First-principles data

HSE06+D3 gives GdAg2 in I4/mmm (remark: in its own antiferromagnetic order) a net magnetic moment μ of 0.00 μB/atom.
r2SCAN gives AlB2-type vanadium diboride a net magnetic moment μ of 0.00 μB/atom.